Crystal  Symmetry  Functional  Result
Mo2CrSi  Ama2  r2SCAN  formation energy -0.23 eV/atom
Sr2Se3  No. 15  r2SCAN+rVV10  volume 28.2 Å³/atom
ScCoSi2  Pnma  r2SCAN  mean Bader basin volume (Sc) 10.1 Å³; mean Bader basin volume (Co) 13.7 Å³; mean Bader basin volume (Si) 15.8 Å³
Pb2GeS4  No. 14  r2SCAN+rVV10  mean Bader basin volume (Pb) 25.7 Å³; mean Bader basin volume (Ge) 12.6 Å³; mean Bader basin volume (S) 28.6 Å³
Ca2Pd2Ag  No. 71  r2SCAN  unscreened plasma energy of free electrons 4.80 eV; least unscreened plasma energy over polarisations 4.24 eV; lowest plasmon 7.61 eV; plasmonic quality −ε1/ε2 at 633 nm 0.14; sunlight absorbed by an opaque piece 43 %; daylight through a 10 nm film 38 %
LiZrSe2  No. 164  r2SCAN  mean Bader charge (Li) 0.89 e; mean Bader charge (Zr) 1.80 e; mean Bader charge (Se) -1.35 e
Co4RhS8  No. 12  r2SCAN  electrons per atom (filled shells, Co 3d) 7.6; band centre from the Fermi level (filled shells, Co 3d) -1.91 eV; electrons per atom (filled shells, Rh 4d) 7.9; band centre from the Fermi level (filled shells, Rh 4d) -3.02 eV; electrons per atom (filled shells, S 3p) 4.4; band centre from the Fermi level (filled shells, S 3p) -3.90 eV
Ge4SbTe5  Immm  r2SCAN+rVV10  reflectance (450 nm) 82 %; reflectance (550 nm) 80 %; reflectance (633 nm) 81 %; reflectance (650 nm) 81 %